Simulation summary

compound; space group; theory; remark; net magnetic moment μ [μB/atom]
monoclinic Pt2CoGa; P2/m; r²SCAN; the magnetic order is undecided; 0.6
trigonal MgZn5O6; P31m; HSE06; -; 0.0